1. Sc3ZnIn [Cmcm]: r²SCAN D(EF) 0.52 per eV per atom
2. rhombohedral Mg12RuIn6 [#148]: r²SCAN D(EF) 0.38 per eV per atom
3. monoclinic La4AgAl [#11]: r²SCAN D(EF) 1.13 per eV per atom
4. ZrCrGe [Pnma]: r²SCAN D(EF) 0.60 per eV per atom
5. hexagonal Zr5Zn4 [#193]: r²SCAN D(EF) 0.68 per eV per atom
6. orthorhombic MoPdPt [#59]: r²SCAN D(EF) 0.66 per eV per atom
7. tetragonal HfPd12Sn3 [#123]: r²SCAN D(EF) 0.20 per eV per atom
8. rhombohedral Sc2Zn16Ge [#160]: r²SCAN D(EF) 0.27 per eV per atom